Simulation summary

r²SCAN run on monoclinic U2Mo3Si4 [No. 14] finished: plasma frequency = 1.80 eV, rms Fermi velocity = 1.82 ×10⁵ m/s, resistivity times mean free path = 30.3 ×10⁻¹⁶ Ω m², lowest plasma frequency = 1.70 eV, highest plasma frequency = 1.93 eV, resistivity times mean free path along best axis = 28.6 ×10⁻¹⁶ Ω m²
r²SCAN run on LaIr2Zn2B [P4/mmm] finished: wavelength (dip in reflectance) = 740 nm, reflectance (dip in reflectance) = 41 %